First-principles data

r2SCAN+rVV10 predicts that a film of Ta$_{2}$N(11-2-1) [P-31m] on GeTe(11-20) [R3m] (remark: this method failed a lab check: work of separation) has a work of separation of 2.34 J/m². r2SCAN+rVV10 gives a film of Si$_{3}$N$_{4}$(10-10) [P31c] on GaAs(110) [F-43m] a work of separation of 1.28 J/m², a shortest distance across of 1.98 Å and an interface dipole of -0.18 eV. r2SCAN+rVV10 predicts that Fd-3m ScNi2(100) on Fm-3m TaN(100) has a work of separation of 3.10 J/m², a shortest distance across of 1.85 Å and a contact potential of 0.70 eV. r2SCAN+rVV10 gives Be(0001)/B-ended TaB$_{2}$(0001) a work of separation of 2.66 J/m², a work of adhesion (at most twice the metal's surface energy) of 2.66 J/m², a contact angle of 71 degrees and a spacing of 1.67 Å. r2SCAN+rVV10 predicts that P42/mnm MoO2(101) on P63mc InN(10-10) (remark: this method failed a lab check: work of separation) has a work of separation of 1.64 J/m². r2SCAN+rVV10 gives Na(110)/N-ended Ti$_{3}$AlN(001) a work of separation of 0.87 J/m², a work of adhesion (at most twice the metal's surface energy) of 0.53 J/m², a contact angle of 0 degrees and a spacing of 2.54 Å. r2SCAN+rVV10 predicts that a film of TiC(100) [Fm-3m] on Cs$_{2}$S(001) [Pnma] (remark: this method failed a lab check: work of separation) has a work of separation of 0.44 J/m². r2SCAN+rVV10 gives a film of Mo$_{3}$Ga(100) [Pm-3n] on AlN(10-10) [P6$_{3}$mc] (remark: this method failed a lab check: work of separation) a work of separation of 2.92 J/m². r2SCAN+rVV10 gives P-4m2 InGaP2(100) [zincblende (110)] on P213 RuSi(110) a work of separation of 2.05 J/m², a shortest distance across of 2.30 Å and an interface dipole of -0.97 eV. r2SCAN+rVV10 predicts that a film of NaTmS$_{2}$(0001) [R-3m] on InGaO$_{3}$(10-10) [P6$_{3}$/mmc] has a work of separation of 0.54 J/m², a shortest distance across of 2.30 Å and an interface dipole of -1.67 eV. r2SCAN+rVV10 gives Ir(111)/ZnTiO$_{3}$(10−14) (remark: this method failed a lab check: a work of adhesion's change between two substrates) a work of separation of 1.48 J/m², a work of adhesion (at most twice the metal's surface energy) of 1.48 J/m² and a contact angle of 119 degrees. r2SCAN+rVV10 predicts that a film of Mg$_{3}$Sb$_{2}$(0001) [P-3m1] on GeSe(100) [Pnma] has a work of separation of 0.69 J/m², a shortest distance across of 2.70 Å and an interface dipole of -0.68 eV. r2SCAN+rVV10 predicts that a film of PbSe(110) [Fm-3m] on Ta$_{3}$N$_{5}$(001) [Cmcm] has a work of separation of 1.01 J/m², a shortest distance across of 2.39 Å and an interface dipole of 0.10 eV. r2SCAN+rVV10 gives a film of WN(10-12) [P-6m2] on BaZnF$_{4}$(010) [Cmc2$_{1}$] (remark: this method failed a lab check: work of separation) a work of separation of 0.94 J/m². r2SCAN+rVV10 predicts that a film of Sr$_{3}$P$_{2}$O$_{8}$(01-12) [R-3m] on ZrO$_{2}$(100) [P4$_{2}$/nmc] has a work of separation of 1.76 J/m², a shortest distance across of 2.17 Å and an interface dipole of -0.97 eV. r2SCAN+rVV10 gives a film of NiSi(001) [Pnma] on Sr$_{2}$ZnN$_{2}$(001) [I4/mmm] (remark: this method failed a lab check: work of separation) a work of separation of 1.65 J/m². r2SCAN+rVV10 predicts that a film of CaSnO$_{3}$(0001) [R-3] on In$_{2}$Si$_{2}$O$_{7}$(110) [C2/m] has a work of separation of 0.90 J/m², a shortest distance across of 2.25 Å and an interface dipole of -3.25 eV. r2SCAN+rVV10 gives a film of TaN(10-10) [P-62m] on B(10-11) [R-3m] (remark: this method failed a lab check: work of separation) a work of separation of 4.69 J/m². r2SCAN+rVV10 predicts that F-43m InAs(110) on Pbcn AlTaO4(010) has a work of separation of 0.57 J/m², a shortest distance across of 2.29 Å and an interface dipole of 0.12 eV. r2SCAN+rVV10 gives Pt(111) on CaO(001) (rock salt structure) (remark: this method failed a lab check: a work of adhesion's change between two substrates) a work of separation of 1.19 J/m², a work of adhesion (at most twice the metal's surface energy) of 1.19 J/m² and a contact angle of 116 degrees. r2SCAN+rVV10 predicts that a film of SrO$_{2}$(001) [I4/mmm] on CuCl(100) [F-43m] has a work of separation of 0.38 J/m², a shortest distance across of 2.33 Å and an interface dipole of -0.52 eV. r2SCAN+rVV10 gives a film of CdCN$_{2}$(01-12) [R-3m] on Zr$_{3}$GeO$_{8}$(001) [I-42m] a work of separation of 0.94 J/m², a shortest distance across of 2.17 Å and an interface dipole of -0.99 eV. r2SCAN+rVV10 gives Pmmn Cu3Al(100) on C2/m ZnV2O6(001) (remark: this method failed a lab check: work of separation) a work of separation of 1.00 J/m². r2SCAN+rVV10 predicts that Pnma NiSi(001) on P63/mmc BaAgSb(10-10) (remark: this method failed a lab check: work of separation) has a work of separation of 1.22 J/m². r2SCAN+rVV10 gives a film of SrZn$_{2}$P$_{2}$(10-11) [P-3m1] on AlInN$_{2}$(100) [Pmc2$_{1}$] [wurtzite (11-20)] a work of separation of 1.47 J/m², a shortest distance across of 1.94 Å and an interface dipole of -0.48 eV. r2SCAN+rVV10 predicts that Pnnm CaCl2(110) on P21 Te2O5(10-1) has a work of separation of 0.49 J/m², a shortest distance across of 2.39 Å and an interface dipole of 0.85 eV. r2SCAN+rVV10 gives Cu(111)/Y$_{2}$SiO$_{5}$(001) (remark: this method failed a lab check: a work of adhesion's change between two substrates) a work of separation of 0.91 J/m², a work of adhesion (at most twice the metal's surface energy) of 0.91 J/m² and a contact angle of 121 degrees. r2SCAN+rVV10 predicts that Ag(111) on Ti-ended Ti3AlC2(0001) (312 MAX structure) has a work of separation of 3.23 J/m², a work of adhesion (at most twice the metal's surface energy) of 2.48 J/m², a contact angle of 0 degrees and a spacing of 2.44 Å. r2SCAN+rVV10 predicts that a film of PbSe(100) [Fm-3m] on Sc$_{2}$O$_{3}$(100) [Ia-3] has a work of separation of 1.07 J/m², a shortest distance across of 2.27 Å and an interface dipole of 1.39 eV. r2SCAN+rVV10 gives a film of Ag$_{2}$SeO$_{4}$(001) [Fddd] on RbHoO$_{2}$(0001) [R-3m] a work of separation of 0.49 J/m², a shortest distance across of 2.96 Å and an interface dipole of 4.08 eV. r2SCAN+rVV10 predicts that a film of MnIr(112) [P4/mmm] on Ni$_{3}$Sn$_{4}$(100) [C2/m] has a work of separation of 3.83 J/m², a shortest distance across of 2.69 Å and a contact potential of -0.01 eV. r2SCAN+rVV10 gives a film of ScB$_{12}$(111) [Fm-3m] on PtTe$_{2}$(0001) [P-3m1] a work of separation of 1.02 J/m², a shortest distance across of 2.28 Å and a contact potential of 0.71 eV.